DFT results

| crystal | symmetry | case | theory | remark | result | observed |
|---|---|---|---|---|---|---|
| 4H-SiC | P6₃mc, no. 186 | B–vacancy defect pair (B_C–V_Si) | HSE06 | B_C–v_Si(0) can rearrange into a lower defect; B_C–v_Si can rearrange into a lower defect | metastable transition level above valence band (+1/0) 0.04 eV; metastable transition level below conduction band (+1/0) 3.10 eV | - |
| tetragonal TiPbO₃ | - | Fe interstitial defect (Feᵢ) | DD-RSH-CAM | further charges may be stable | emission width at 300 K (electron capture at charge +3) 0.60 eV | - |
| diamond cubic Si | - | Au–Sb defect pair (Au_Si–Sb_Si) | HSE06 | another spin is within 0.1 eV | net spin moment (charge 0) 2 μB | - |
| wurtzite AlN | - | Zn–H defect pair (Zn_Al–Hᵢ) | HSE06 | shallow levels aren't counted | highest stable charge 1 e; lowest stable charge -2 e | - |
| wurtzite GaN | P6₃mc, no. 186 | F–F defect pair (Fᵢ–Fᵢ) | HSE06 | the host may rearrange around F_i–F_i(+1); F_i can rearrange into a lower defect | binding energy (positive if they attract) (F_i(0) + F_i(+1) → F_i–F_i(+1)) 3.49 eV | - |
| 2H-GaAs | - | H interstitial defect (Hᵢ) | r2SCAN with HSE06 band edges | - | zero phonon line (hole capture at charge 0) 1.02 eV; relaxation energy (hole capture at charge 0) 0.39 eV; mean phonon energy (hole capture at charge 0) 148 meV; classical barrier to nonradiative capture (hole capture at charge 0) 0.26 eV; emission peak if radiative (hole capture at charge 0) 0.63 eV; emission width at 300 K (hole capture at charge 0) 0.57 eV | - |
| Ga₂O₃ | - | vacancy-assisted diffusion of substitutional S on O sites, β-phase, neutral | RPA+ on r2SCAN's orbitals | this method missed its lab check | migration barrier (along [0 1 0]) 3.53 eV | - |
| CoMnY₂Si₂C | Cm, no. 8 | (100) facet, terminated by Si over Co | r2SCAN | - | work function 4.75 eV | - |
| fergusonite NbLaO₄ | C2/c, no. 15 | (010) facet, terminated by 2 O over La | r2SCAN | - | tensile surface stress averaged over directions 1.4 N/m | - |
| Ga₄LaSr | P6/mmm, no. 191 | (10-10) facet, terminated by half a layer of SrLa over 2 Ga | r2SCAN | - | work function 2.87 eV | - |
| Nb₂BaO₆ | Pbam, no. 55 | (120) facet, terminated by half a layer of BaO₂ over O, from the bulk band edges | r2SCAN | - | electron affinity 2.90 eV | - |
| MgBa₄Si₂N₆ | Fddd, no. 70 | C replacing N (C_N), 16f position, fractional coordinates 0.12, 0.51, 0.12, synthesis conditions most favouring the defect | r2SCAN with HSE06 band edges | - | formation energy with Fermi level in mid gap 1.96 eV | - |
| Ta₂Ge | Pnma, no. 62 | (100) facet, terminated by half a layer of Ge over Ta | r2SCAN | - | work function 4.50 eV | - |
| Ba13Sn8Si6As22 | I-42m | Sn vacancy, in the growth that favours it most | r2SCAN+rVV10 with HSE06 band edges | - | formation energy with Fermi level in mid gap 1.28 eV | - |
| ordered In₀.₇₅Ga₀.₂₅P | P-43m, no. 215 | H interstitial defect (Hᵢ), Δμ at the growth limit of lowest defect ΔHf | r2SCAN with HSE06 band edges | - | formation energy with Fermi level in mid gap 1.64 eV | - |
| SnCdSbP | Cc, no. 9 | Sn vacancy (V_Sn), Δμ at the growth limit of lowest defect ΔHf | r2SCAN+rVV10 with HSE06 band edges | - | formation energy with Fermi level at valence band top (charge +2) 1.68 eV; formation energy with Fermi level at valence band top (charge +1) 1.68 eV; formation energy with Fermi level at valence band top (charge 0) 1.34 eV; formation energy with Fermi level at valence band top (charge -1) 2.19 eV; formation energy with Fermi level at valence band top (charge -2) 2.98 eV | - |
| MgZnSe2 | Pmn21 | interstitial Se, in the growth that favours it most | r2SCAN+rVV10 with HSE06 band edges | - | formation energy with Fermi level in mid gap 1.47 eV | - |
| ZrO₂ | P4₂/nmc, no. 137 | (100) facet, terminated by half a layer of ZrO₂ over ZrO₂ | r2SCAN | - | surface energy 1.42 J/m2 | ZrO2 (tetragonal, P42/nmc): mean surface energy 0.9 J/m² (powder, nanostructure, surface enthalpy, nanocrystalline, area from XRD crystallite size, oxide melt solution calorimetry) |
| Zn₃LaAs₃ | Pnma, no. 62 | O replacing As (O_As), multiplicity 4, Wyckoff letter c, fractional position 0.41, 0.25, 0.38 | HSE06 | - | transition level above valence band (+1/0) 0.44 eV; transition level below conduction band (+1/0) 0.00 eV | - |
| TlSbTe₂ | R-3m, no. 166 | (0001) facet, terminated by half a layer of Tl over Te, from the bulk band edges | HSE06 | - | ionization energy 3.70 eV | - |
| In3Te4 | R-3m | neutral In vacancy, site 3a at 0 0 0, In-rich | r2SCAN+rVV10 | - | formation energy 1.02 eV | - |
| ordered Hg₀.₇₅Cd₀.₂₅Te | Pmn2₁, no. 31 | (010) facet, terminated by HgCdTe₂ over Hg₂Te₂ | r2SCAN+rVV10 | - | surface energy 0.26 J/m2 | - |
| ordered Cd₀.₇₅Zn₀.₂₅S | P-43m, no. 215 | H interstitial defect (Hᵢ), Δμ at the growth limit of lowest defect ΔHf | r2SCAN with HSE06 band edges | - | formation energy with Fermi level at valence band top (charge +1) 0.11 eV; formation energy with Fermi level at valence band top (charge -1) 4.26 eV | - |
| CaNiH3BP2O10 | C2/c | (10-1) surface, ending in O (out of 3 O) over PO, H, 2 O (out of 3 O) and O | r2SCAN+U | - | outer atoms move out from slab middle (O) 0.00 Å | - |